Within r²SCAN, the Si-Ti pair (Si on Cu's site and Ti on Cu's site) in Cu (Fm-3m) (108-site supercell) is found to have a distance between the silicon and titanium atoms in the most energetically favorable arrangement found of 2.63 angstrom.